Compound & Case & Theory & Remark & Isotropic ¹⁴N hyperfine coupling a [MHz] & Axial ¹⁴N hyperfine coupling b (A∥ = a + 2b) [MHz] & Quadrupole coupling eQVzz/h of ¹⁴N [MHz] & Net spin on the atom (in its Voronoi cell) [electrons] \\
\hline
hexagonal boron nitride & H interstitial paired with a Mg-for-B substitution (H_i–Mg_B), at the measured lattice, charge -1, spin 1/2, about Cs symmetry, nucleus: N with 2 B at 1.39 to 1.40 Å and 1 Mg at 1.95 Å, 3.97 Å from the atom with the most spin, mean of 2 alike & PBEsol on HSE06 geometries & this charge is never the stable one & 0.88 & 0.17 & -2.73 & 0.002 \\
wurtzite aluminium nitride & Pd-for-Al substitution (PdAl), charge +2, spin 1/2, about Cs symmetry, nucleus: N with 3 Al at 1.90 to 1.95 Å and 1 Pd at 1.98 Å, 1.98 Å from the atom with the most spin, mean of 2 alike & PBEsol on HSE06 geometries & - & 9.67 & 10.6 & 3.22 & 0.205 \\